DFT results

r2SCAN+rVV10 run on Mg5O4(OH)2 (R-3m) finished: crystallographic density Dx = 3.25 g/cc, formation energy ΔEcp relative to the most competing phases = 12 meV atom⁻¹, cohesive energy of the solid = 4.96 eV atom⁻¹
DFT-r2SCAN run on Lu2MnSn2 (C2/m) finished: crystallographic density Dx = 9.07 g/cc, formation energy ΔEcp relative to the most competing phases = 18 meV atom⁻¹, cohesive energy of the solid = 4.23 eV atom⁻¹, density of states at the Fermi energy = 0.35 per eV per atom
DFT-r2SCAN run on Heusler Rh2MnSn (Fm-3m) finished: crystallographic density Dx = 10.31 g/cc, formation energy ΔEcp relative to the most competing phases = -82 meV atom⁻¹, cohesive energy of the solid = 4.94 eV atom⁻¹, density of states at the Fermi energy = 0.29 per eV per atom
DFT-r2SCAN run on Mg5ZnO6 (C2/m) finished: crystallographic density Dx = 4.18 g/cc, formation energy ΔEcp relative to the most competing phases = 15 meV atom⁻¹, cohesive energy of the solid = 4.99 eV atom⁻¹